Simulation summary

Calculations on a neutral Ga antisite on the Al site (site 4 of 5) in Al5GaP2As4 (P3m1) (pure-element reservoirs, 48-atom supercell) with PBEsol yield an E_form of 0.34 eV.

Calculations on a neutral missing Fe atom in Ni6RhFe (P4/mmm) (pure-element reservoirs, 32-atom supercell) with SevenNet-0 (machine-learned potential) yield an E_form of 1.64 eV.

With r2SCAN+D4, we obtain for a neutral missing Zn atom in GaZnBa (Pnma) (pure-element reservoirs, 24-atom supercell) an E_form of 0.88 eV.

With HSE06, we obtain for neutral interstitial H in Al3GaPt4La2 (P-4m2) (pure-element reservoirs, 40-atom supercell) (remark: doubtful: it includes the strain energy of another functional's geometry) an E_form of -0.04 eV.